Simulation summary

We ran r2SCAN+SOC on Na3NbF8 in No. 15 and found that its magnitude of the valence-band spin splitting is 0.00 meV, its valence-band spin-splitting coefficient α is 0.00 eV Å, its spin-splitting energy ΔE (CB) is 0.00 meV and its CB spin-splitting coefficient α is 0.00 eV Å.

We ran DFT (r2SCAN) on Hf3NiRhAuAl3 in P-6 and found that its absolute value of eQV_zz/h at the nickel nucleus is 9.68 MHz, its frequency of the uppermost Ni NQR line is 4.84 MHz, its electric field gradient V_zz at Rh is 16.1 ×10²¹ V/m², its Rh-site field-gradient asymmetry parameter is 0.00, its electric field gradient V_zz at Al is -0.86 ×10²¹ V/m² and its Al-site field-gradient asymmetry parameter is 0.51.

We ran hybrid DFT (HSE06) on Cu4GeS4 in No. 14 and found that its calculated smallest valence-to-conduction band separation at the same k-point is 1.38 eV and its bandgap calculated with spin–orbit coupling (SOC) is 1.37 eV.

We ran DFT (r2SCAN) on Ca2PdSnO6 in No. 14 and found that its Pd 4d orbital occupancy per atom is 7.9, its band center ε_4d − E_VBM of occupied Pd states is -3.67 eV, its Sn 5s orbital occupancy per atom is 0.6, its band center ε_5s − E_VBM of occupied Sn states is -6.98 eV, its Sn 5p orbital occupancy per atom is 0.9 and its band center ε_5p − E_VBM of occupied Sn states is -4.33 eV.

We ran DFT (r2SCAN) on NaAgO in No. 139 and found that its ab-plane hole mass is 7.6 mₑ and its effective mass of holes in the c direction is 2.6 mₑ.

We ran DFT (r2SCAN) on ZrNiGe2 in No. 129 and found that its mean atomic volume is 16.2 Å³/atom.

When YSc2HfAs4 in No. 10 is calculated with DFT (r2SCAN), the Drude plasma frequency is 4.03 eV, the Fermi velocity v_F (rms) is 7.70 ×10⁵ m/s, the product of electrical resistivity ρ and carrier mean free path λ is 23.5 ×10⁻¹⁶ Ω m², the lowest plasma frequency ω_p is 4.00 eV, the largest principal value of ω_p is 4.06 eV and the ρλ product along the best axis is 23.2 ×10⁻¹⁶ Ω m².

When C15H12N4O2 in No. 2 is calculated with r2SCAN+rVV10, the E_f is -0.12 eV atom⁻¹.